formula, space group, method, mean distance from the Zn site to its 3 nearest neighbours [Å]
Zn2Mn2S3Te, "Pm, monoclinic", DFT (r2SCAN), 2.363